Calculated properties

Formula, Symmetry, Case, Method, Remark, Formation energy [eV]
PtCoFe14, Pm-3m, "neutral Pt-on-Fe antisite defect (site 3 of 3), 32-atom cell, μi = μi(pure element)", r²SCAN, -, -0.83
SrBiBS4, P-1, "neutral Sr vacancy, 28-atom cell, from the pure elements", vdW-DF-cx, doubtful: it includes the strain energy of another functional's geometry, 6.50
GaAgTe2, P-4m2, "neutral Ag vacancy defect, 32-atom cell, μi = μi(pure element)", HSE06, doubtful: it includes the strain energy of another functional's geometry, 0.89
ZrSc3O, Cm, "neutral Zr vacancy defect (12-fold site), 30-atom cell, μi = μi(pure element)", HSE06, doubtful: it includes the strain energy of another functional's geometry, 2.08
Y3La5S8, R-3m, "neutral Y vacancy defect, 32-atom cell, μi = μi(pure element)", r²SCAN, -, 2.01
CaSn2S5, Pmmn, "neutral Sn interstitial, 32-atom cell, from the pure elements", PBEsol+D3(BJ), doubtful: it includes the strain energy of another functional's geometry, -1.10
SnSiGe2, Pm, "neutral Ge vacancy (next to 2 Si and 2 Sn), 32-atom cell, from the pure elements", PBEsol, -, 1.57
CdPbS2, P1, "neutral Pb vacancy defect (site 3 of 3), 24-atom cell, μi = μi(pure element)", LDA, doubtful: it includes the strain energy of another functional's geometry, 2.48
GaCo4Y4, C2/m, "neutral Co self-interstitial, 27-atom cell, μi = μi(pure element)", PBEsol, -, 1.34
Hf2ZrGeO8, I-42m, "neutral O vacancy (3-fold site), 24-atom cell, from the pure elements", LDA, doubtful: it includes the strain energy of another functional's geometry, 6.99
CuFr2F6, Fm-3m, "neutral interstitial O atom, 36-atom cell, μi = μi(pure element)", PBEsol, "doubtful: the cells may differ in a second way, such as a distortion that only some of them made, so their differences needn't come from the stated change", 2.61
CuMn2As2O8, P-1, "neutral O vacancy defect (site 2 of 4), 26-atom cell, μi = μi(pure element)", r²SCAN, doubtful, 2.78
Al4NP2As, Pmm2, "neutral N vacancy defect, 32-atom cell, μi = μi(pure element)", PET-OMat-S (machine-learned potential), -, 2.85
Nb10Si6C, P-31m, "neutral Nb vacancy defect (site 2 of 3), 34-atom cell, μi = μi(pure element)", LDA, doubtful: it includes the strain energy of another functional's geometry, 2.20
RbTi5Se8, C2/m, "neutral Se vacancy (site 1 of 4), 28-atom cell, from the pure elements", HSE06, doubtful: it includes the strain energy of another functional's geometry, 3.56
Nb2WAlC2, P63mc, "neutral W-on-Al antisite, 48-atom cell, from the pure elements", OFR2, doubtful: it includes the strain energy of another functional's geometry, 1.84